Computed values

## YRuPdSi2 (I-4m2), Pb substituting for Si, 1 in 10
r2SCAN+SOC results
density of states within about 0.4 eV of the Fermi level: 0.446 states/eV per atom

## tetragonal VNi2Al (P4/mmm), Pd_Ni, 1 in 16
mTASK results
density of states within about 0.4 eV of the Fermi level: 0.788 states/eV per atom

## tetragonal LaAg2Sn2 (I4/mmm)
hybrid DFT (HSE06) results
density of states within about 0.4 eV of the Fermi level: 0.227 states/eV per atom

## tetragonal HfPd6In (P4/mmm)
WC results
density of states within about 0.4 eV of the Fermi level: 0.474 states/eV per atom

## hexagonal Ti3Ni2Au3 (P-62m), Sc_Ti, 1 in 9
DFT (r2SCAN) results
remark: doubtful: the average over energy may be far from the value at the Fermi level itself, and can even change the other way
density of states within about 0.4 eV of the Fermi level: 0.732 states/eV per atom

## URuGa5 (P4/mmm), neutral U-on-Ru antisite, 28-atom cell
DFT-PBEsol results
remark: doubtful
density of states within about 0.4 eV of the Fermi level: 1.030 states/eV per atom
spin polarisation near the Fermi level: 0.78 %
net spin moment of the cell: 0.691 μB
largest spin moment on one atom: 1.783 μB

## cubic Ti6Co7Al16 (Fm-3m)
BLYP results
density of states within about 0.4 eV of the Fermi level: 0.758 states/eV per atom

## trigonal Y3RuGa3Ge2 (P31m)
mBEEF results
density of states within about 0.4 eV of the Fermi level: 0.322 states/eV per atom

## tetragonal Nb5Cr4Al (P4/mmm), neutral Al_Nb (8-fold site), 40-atom cell
DFT-PBEsol results
density of states within about 0.4 eV of the Fermi level: 0.992 states/eV per atom
spin polarisation near the Fermi level: -7.07 %
net spin moment of the cell: 4.16 μB
largest spin moment on one atom: 0.561 μB

## monoclinic Au8Cu3 (C2/m), neutral V_Cu (next to 12 Au), 33-atom cell
r2SCAN+SOC results
density of states within about 0.4 eV of the Fermi level: 0.293 states/eV per atom

## tetragonal Cr2InS4 (I4_1/amd), Cu_Cr, 1 in 8
DFT-PBEsol results
density of states within about 0.4 eV of the Fermi level: 0.402 states/eV per atom
spin polarisation near the Fermi level: -3.55 %
net spin moment of the cell: 20.14 μB
largest spin moment on one atom: 2.740 μB

## tetragonal TiAgCuAl9 (P4mm)
DFT-PBEsol results
density of states within about 0.4 eV of the Fermi level: 0.426 states/eV per atom

## tetragonal Ir2RhGa4 (I4/mmm), neutral Ga_Rh, 28-atom cell
hybrid DFT (HSE06) results
density of states within about 0.4 eV of the Fermi level: 0.320 states/eV per atom

## Fe3CoNi12 (P4/mmm), Cu substituting for Ni (site 1 of 5), 4.17% Cu
DFT (LDA) results
density of states within about 0.4 eV of the Fermi level: 1.151 states/eV per atom
spin polarisation near the Fermi level: -62.74 %
net spin moment of the cell: 33.82 μB
largest spin moment on one atom: 2.757 μB

## NbW2MoB4 (Amm2), neutral B vacancy (site 1 of 3), 24-atom cell
MS-PBEl results
remark: doubtful: the average over energy may be far from the value at the Fermi level itself, and can even change the other way
density of states within about 0.4 eV of the Fermi level: 0.384 states/eV per atom

## BaZn3Ga (I4mm), neutral Ga vacancy, 25-atom cell
r2SCAN+SOC results
density of states within about 0.4 eV of the Fermi level: 0.460 states/eV per atom

## monoclinic IrCo3Ni4 (C2/m), neutral V_Ni (next to 5 Co, 1 Ir and 6 Ni), 32-atom cell
DFT-PBEsol results
density of states within about 0.4 eV of the Fermi level: 1.258 states/eV per atom
spin polarisation near the Fermi level: -50.03 %
net spin moment of the cell: 30.73 μB
largest spin moment on one atom: 1.788 μB

## monoclinic Nb2V2B3 (C2/m)
DFT (r2SCAN) results
density of states within about 0.4 eV of the Fermi level: 0.416 states/eV per atom
shear modulus (Hill average): 127.1 GPa
Young's modulus (Hill average): 312.1 GPa
Poisson's ratio (Hill average): 0.228
longitudinal speed of sound in a polycrystal: 7.638 km/s
transverse speed of sound in a polycrystal: 4.535 km/s

## monoclinic Hf2S2SeTe (Pm)
rev-vdW-DF2 results
density of states within about 0.4 eV of the Fermi level: 0.165 states/eV per atom

## triclinic SnMoS2Se2 (P1)
r2SCAN+rVV10 results
density of states within about 0.4 eV of the Fermi level: 0.343 states/eV per atom

## monoclinic SrPd2Ga (C2/m), Li_Ga (site 2 of 2), 1 in 9
DFT (r2SCAN) results
density of states within about 0.4 eV of the Fermi level: 0.378 states/eV per atom

## monoclinic Ti5Ir6Zn (C2/m), neutral Zn_Ti (site 3 of 3), 24-atom cell
rev-vdW-DF2 results
density of states within about 0.4 eV of the Fermi level: 0.552 states/eV per atom

## rhombohedral Ba3SbO6 (R-3), neutral O_i, 30-atom cell
WC results
density of states within about 0.4 eV of the Fermi level: 0.543 states/eV per atom

## tetragonal TaMoN (P4/nmm), Cd_Mo, 1 in 8
mBEEF results
density of states within about 0.4 eV of the Fermi level: 0.356 states/eV per atom

## MgScNb2N4 (P2/m), neutral Sc vacancy, 32-atom cell
r2SCAN+SOC results
density of states within about 0.4 eV of the Fermi level: 0.306 states/eV per atom

## monoclinic Hf4NiGe4 (C2/m)
hybrid DFT (HSE06) results
density of states within about 0.4 eV of the Fermi level: 0.352 states/eV per atom

## NbPdSi (Pnma), V substituting for Nb, 25% V
HISS results
density of states within about 0.4 eV of the Fermi level: 0.371 states/eV per atom

## hexagonal Pt3In2 (P6_3/mmc), Sn_In (site 1 of 3), 1 in 16
vdW-DF-C09 results
density of states within about 0.4 eV of the Fermi level: 0.228 states/eV per atom

## monoclinic ScIrGa2 (P2_1/m), Ta_Sc, 1 in 8
r2SCAN+SOC results
density of states within about 0.4 eV of the Fermi level: 0.501 states/eV per atom

## cubic Ba2MgPtO6 (Fm-3m)
TM results
density of states within about 0.4 eV of the Fermi level: 0.654 states/eV per atom

## monoclinic NbSe4 (C2/c), Bi_Nb, 1 in 6
hybrid DFT (HSE06) results
density of states within about 0.4 eV of the Fermi level: 0.179 states/eV per atom

## rhombohedral Na3Pt10Si5 (R32)
HISS results
density of states within about 0.4 eV of the Fermi level: 0.261 states/eV per atom